r2SCAN meta-GGA predicts that Au3C3Ti2V4 in C2/c has a computed E_g (with SOC) of 0.00 eV.
r2SCAN meta-GGA gives AlAu4Cu2 in I4/mmm a Drude plasma frequency of 6.28 eV, an RMS Fermi velocity of 9.26 ×10⁵ m/s, an electrical resistivity times electron MFP of 12.1 ×10⁻¹⁶ Ω m², a lowest Drude plasma frequency of 6.05 eV, a Drude plasma energy (maximum over directions) of 6.40 eV and a product of bulk resistivity and mean free path (ρ_0λ) along the optimal axis of 11.9 ×10⁻¹⁶ Ω m².
r2SCAN+rVV10 predicts that Br6InNa3 in P-31c has an average volume per atom of 29.3 Å3/atom.
r2SCAN+rVV10 gives PaRb4Se8Y3 in R-3m a mean atoms-in-molecules (AIM) charge on Rb of 0.78 e, a mean atoms-in-molecules (AIM) charge on Y of 1.94 e, a mean atoms-in-molecules (AIM) charge on Pa of 2.00 e and a mean atoms-in-molecules (AIM) charge on Se of -1.37 e.
r2SCAN shifted to the HSE06 gap gives Ca3Ga2O6 in I4/mmm a lowest photon energy with direct absorption coefficient α_dir ≥ 1 μm⁻¹ of 4.18 eV, a computed E_onset − E_g of 0.88 eV, a lowest photon energy with direct absorption coefficient α_dir ≥ 10 μm⁻¹ of 6.02 eV, a direct optical absorption coefficient α at λ = 589 nm of 0.00 per μm and a limiting efficiency of a 0.5-micrometre-thick solar cell based on the direct absorption spectrum of 0.0 %.
r2SCAN meta-GGA gives Cu3MgPd4 in P4/mmm a C11 of 258 GPa, a C12 of 66.6 GPa, a C13 of 137 GPa, a C33 of 183 GPa, a C44 of 94.0 GPa and a C66 of 22.3 GPa.
r2SCAN meta-GGA gives Al2CaO7Sb2 in R32 a closest Al–O contact distance of 1.73 angstrom, a closest Sb–O contact distance of 1.97 angstrom and a closest Ca–O contact distance of 2.44 angstrom.
r2SCAN meta-GGA predicts that FeRuV in P-3m1 has an electron occupation of the 3d subshell per vanadium atom of 3.9, a vanadium 3d band centre (filled states only, Fermi level at zero) of -2.47 eV, an electron occupation of the 3d subshell per iron atom of 6.6, an iron 3d band centre (filled states only, Fermi level at zero) of -3.02 eV, an electron occupation of the 4d subshell per ruthenium atom of 7.4 and a ruthenium 4d band centre (filled states only, Fermi level at zero) of -3.29 eV.
r2SCAN meta-GGA gives In2Mg5Sc in Amm2 an energy width ΔE of the hyperbolic window of 0.00 eV and an average interband ε₂ between 800 and 2500 nm of 54.
r2SCAN shifted to the HSE06 gap gives FeNd4OS6 in P6_3mc an index of refraction at 589 nm for light polarized perpendicular to the c-axis of 2.50 and a refractive index for 589 nm light polarised parallel to the c-axis of 2.70.
r2SCAN meta-GGA gives BrCo2La2 in P-6m2 an electronic density of states at the Fermi level N(E_F) of 0.58 per eV per atom.
r2SCAN meta-GGA gives CaLa3Si8 in P-4m2 a C11 of 115 GPa, a C12 of 38.3 GPa, a C13 of 57.6 GPa, a C33 of 177 GPa, a C44 of 46.6 GPa and a C66 of 42.1 GPa.